Q: What does HSE06+BSE give for GaAl7N8 (space group Cmmm) (+2% biaxial strain in the (001) plane)?
A: The 589 nm refractive index with excitonic contributions included is 2.393.

In experiments on Ba2SiO4 (Pnma), the refractive index is 1.81 (at 589 nm, least principal value).
Task: estimate the HSE06+BSE result for barium orthosilicate (space group No. 139).
Answer: 589 nm refractive index with excitonic contributions included 2.121

Q: What does HSE06+BSE give for Ga2AlN3 (space group No. 119) ((110) biaxial strain, ε = -1.5%)?
A: The 589 nm refractive index with excitonic contributions included is 2.348.

Q: What does HSE06+BSE give for GaAl3N4 (space group No. 156) (under uniaxial strain of +1.2% in the [0001] direction)?
A: The 589 nm refractive index with excitonic contributions included is 2.237.